compound, space group, case, theory, result
tungsten ruthenium cobalt silicide (WRu3CoSi5), "P4mm, No. 99", (001)-plane biaxial strain: -2.4%, DFT-HSE06, calculated band-gap energy 0.00 eV
Cr5Ge3C, P63/mcm, "-3.6% uniaxial strain along [0001], other dimensions held", DFT-PBEsol, average nearest-neighbor distance 2.216 Å; minimum distance from C to its nearest neighbors 1.972 Å; longest C–neighbour distance in the first coordination sphere 1.972 Å
Au2GaGe2, Cmc21, -, SevenNet-l3i5 (machine-learned potential), arithmetic mean of the Voigt and Reuss shear moduli 10.86 GPa; modulus of elasticity (Hill average) 30.81 GPa; Poisson's ratio from the Hill-averaged bulk and shear moduli 0.419; polycrystalline P-wave velocity 2.876 km/s; isotropic aggregate V_S 1.073 km/s; Debye temperature from elastic constants 130.5 K
Ta3W13, Amm2, at 10 GPa, DFT-PBEsol, average volume per atom 15.5 Å^3/atom
hafnium titanium telluride (HfTi2Te6), "P-31m, No. 162", "P-31m configuration, 67% heteroatomic pairs", r2SCAN+D3(BJ), unit-cell parameter a 6.662 Å; c 6.582 Å; mass per unit volume 6.826 g/cm3; average nearest-neighbor distance 2.788 Å
ZnN6, C2, at 6 GPa, HSE06+BSE, E_B of the lowest-lying direct exciton 1.224 eV; reflectance R at λ = 589 nm 12.14 %; n at 589 nm 2.070
zirconium niobium germanide (Zr2Nb2Ge3), "C2/m, No. 12", (001)-plane biaxial strain: +0.75%, r2SCAN+SOC, calculated band-gap energy 0.00 eV
RbNa2Cu3P2, R-3m, -, PET-OMAD-S (machine-learned potential), arithmetic mean of the Voigt and Reuss shear moduli 23.73 GPa; modulus of elasticity (Hill average) 58.58 GPa; elastic constant C11 66.05 GPa; elastic constant C12 20.84 GPa; elastic constant C13 25.63 GPa; elastic constant C33 54.67 GPa